Task: estimate the r2SCAN+rVV10 result for RbLuSe₂(101̄1) [R3̄m] on top of CuGaSe₂(110) [I4̄2d], coincidence cell 2.
Answer: separation work 0.342 J m-2, minimum distance across the interface d_min 2.42 Å and interface dipole barrier -1.41 eV

Q: What does r2SCAN+rVV10 give for Cmc21 Gd3GaO6(110) on Fm-3m YN(100)?
A: The separation work is 1.28 J m-2, the minimum distance across the interface d_min is 2.35 Å and the interface dipole barrier is -0.324 eV.

Task: estimate the r2SCAN+rVV10 result for CaSe(100) [Fm3̄m] on top of CaAgP(101̄0) [P6̄2m].
Answer: separation work 0.930 J m-2, minimum distance across the interface d_min 2.78 Å and interface dipole barrier -0.878 eV

Task: estimate the r2SCAN+rVV10 result for SrBi₂Ta₂O₉(100) [Cmc2₁] on top of Mg₂Ge(111) [Fm3̄m].
Answer: separation work 1.40 J m-2, minimum distance across the interface d_min 1.96 Å and interface dipole barrier 1.26 eV

Task: estimate the r2SCAN+rVV10 result for Al(111) [Fm3̄m] on top of Ni₃B(010) [Pnma].
Answer: separation work 4.58 J m-2, minimum distance across the interface d_min 2.21 Å and interfacial contact potential -0.801 eV

Task: estimate the r2SCAN+rVV10 result for BaMoO₃(110) [Pm3̄m] on top of CdS(110) [F4̄3m] (remark: this method failed a lab check: work of separation).
Answer: separation work 1.28 J m-2

Q: What does r2SCAN+rVV10 give for HfO₂(111) [Fm3̄m] on top of InSiTe₃(0001) [P3̄1m]?
A: The separation work is 0.293 J m-2, the minimum distance across the interface d_min is 3.31 Å and the interface dipole barrier is 0.0162 eV.

Task: estimate the r2SCAN+rVV10 result for VIr₃(100) [Pm3̄m] on top of Sb₂S₃(100) [Pnma] (remark: this method failed a lab check: work of separation).
Answer: separation work 3.32 J m-2

Q: What does r2SCAN+rVV10 give for BaO₂(001) [I4/mmm] on top of Ba₂MgWO₆(100) [Fm3̄m]?
A: The separation work is 0.583 J m-2, the minimum distance across the interface d_min is 2.25 Å and the interface dipole barrier is -0.616 eV.

Q: What does r2SCAN+rVV10 give for Fm-3m Cu(111) on Fm-3m PbS(100) (remark: this method failed a lab check: work of separation)?
A: The separation work is 1.18 J m-2.

Task: estimate the r2SCAN+rVV10 result for Ga₂Te₅(101) [I4/m] on top of Ta₃N₅(001) [Cmcm].
Answer: separation work 0.765 J m-2, minimum distance across the interface d_min 1.95 Å and interface dipole barrier 0.939 eV

Q: What does r2SCAN+rVV10 give for TaSi₂(101̄0) [P6₄22] on top of Ca₃SiO(001) [Pnma] (remark: this method failed a lab check: work of separation)?
A: The separation work is 2.24 J m-2.